At the RPBE on r²SCAN geometries level, dissolved Re in PtAl2 [Fm-3m] (rich limits set by the pure elements or spontaneous vacancies, ignoring other compounds) (remark: the same calculation in r2SCAN missed its lab check; this route is in doubt) shows an activation energy for Al-vacancy-mediated diffusion at equilibrium under Pt-rich conditions, referenced to the most stable site of 2.42 eV and an equilibrium activation energy Q for diffusion via Al vacancies in the Al-rich limit, measured from its lowest-energy site of 5.71 eV.